Computed values

Q: What does r2SCAN+rVV10 give for HgAg2Rb2Cl6 (space group No. 166)?
A: The atomic volume is 30 Å^3/atom.

Task: estimate the DFT (r2SCAN) result for cubic Laves phase YbFe2 (space group Fd-3m).
Answer: atomic volume 17 Å^3/atom

Task: estimate the r2SCAN+U result for ZnCuAg2F6 (space group No. 14).
Answer: atomic volume 12 Å^3/atom

Task: estimate the DFT (r2SCAN) result for Cr2ScB2 (space group No. 139).
Answer: atomic volume 11 Å^3/atom

Task: estimate the DFT (r2SCAN) result for Pd4La2GeP3 (space group No. 99).
Answer: atomic volume 18 Å^3/atom

Task: estimate the DFT (r2SCAN) result for ZnSr2Ge3 (space group No. 69).
Answer: atomic volume 25 Å^3/atom

Task: estimate the r2SCAN+U result for Ni4Ag3CaO12 (space group No. 204).
Answer: atomic volume 10 Å^3/atom

Q: What does DFT (r2SCAN) give for FeTa3Zr2 (space group No. 166)?
A: The atomic volume is 19 Å^3/atom.

Q: What does r2SCAN+rVV10 give for SrSe2 (space group No. 62)?
A: The atomic volume is 26 Å^3/atom.

Task: estimate the r2SCAN+U result for Li4MnRhO6 (space group C2).
Answer: atomic volume 9 Å^3/atom

Q: What does DFT (r2SCAN) give for scheelite-type LaAsO4?
A: The atomic volume is 13 Å^3/atom.

Task: estimate the DFT (r2SCAN) result for PtMo2Ta3 (space group No. 123).
Answer: atomic volume 17 Å^3/atom